DFT results

Cu in Fm-3m, Cl-P pair (Cl on Cu's site and P on Cu's site), 108-site supercell, 3.65 Å apart, on lattice sites 3.57 Å apart, sharing 4 host neighbours by r²SCAN => d$_{min}$(P-Cu) 2.51 Å, offset Δr(P) from the lattice site 0.03 Å
P substituting for Al at the (211) twin boundary in θ-CuAl2, 2.71 solute atoms per nm² by r²SCAN (remark: may include another fault beside the boundary) => closest P-Cu approach 2.28 Å, closest P-Al approach 2.41 Å, Bader charge on the phosphorus solute -1.80 e, increase in normal expansion over the pure, solute-free grain boundary 0.04 Å